1. Sr2Zr2Sb2OF2 (I4/mmm): hybrid DFT (HSE06) N(E) within ~0.2 eV of EF 0.278 states/eV per atom
2. SrTiP2O8 (C2/c), Cl substituting for O (site 4 of 4), 6.25% Cl: DFT (LDA) (remark: doubtful) net spin magnetization integrated over the cell 0.343 Bohr magnetons, maximum local spin moment 0.303 Bohr magnetons
3. NbWV2S8 (Pmm2), Nb(i)^{0} center, supercell of 24 atoms: rVV10 maximum host-atom displacement 0.143 Å
4. Sr2Au2Bi (Cmmm): DFT (r2SCAN) N(E) within ~0.2 eV of EF 0.258 states/eV per atom
5. HfZr2Ti3N6 (P2/m), B substituting for N (next to 4 Ti and 2 Zr), 1 in 12: hybrid DFT (HSE06) N(E) within ~0.4 eV of EF 0.308 states/eV per atom
6. Sr3MgIn2 (P4/mmm), (110) surface, slab thickness = 8.6 Å: DFT (r2SCAN) calculated energy band gap 0.00 eV
7. MgCdSn2O6 (R3): vdW-DF3-opt2 calculated energy band gap 1.63 eV
8. PtNb2S4Se2 (C2/m), nanosheet, 1-layer-thick film: r2SCAN+D3(BJ) formation enthalpy -0.89 eV per atom
9. RbTlS (P3m1), (11-20) surface, slab thickness = 10.7 Å: DFT (PBEsol) surface energy γ 0.25 J/m^2
10. Ir3Ge (I4/mcm): PET-OMat-S (machine-learned potential) formation enthalpy -0.09 eV per atom
11. Hf3Ni2Zn9 (Immm), (010) surface, 9.1 Å film: vdW-DF E_vac − EF 3.62 eV
12. K2Mg2Si2O7 (P-31m), (10-10) surface, slab thickness = 13.2 Å: hybrid DFT (HSE06) surface energy γ 0.69 J/m^2